Computed values

At the PBEsol level, the band of the antisymmetric C-H stretch of CH2 bonded to two C (2 modes per cell) at the reacting site after the step O-H* + SiMe3(NC4H8) → O-SiMe2(NC4H8)* + CH4 on hydroxylated (101) face of α-cristobalite SiO$_{2}$ with 4.9 OH nm⁻² present as single silanols (1.6 nm² supercell) (remark: the product may have lower forms) shows a mean bond distance of the stretching bonds of 1.102 angstrom.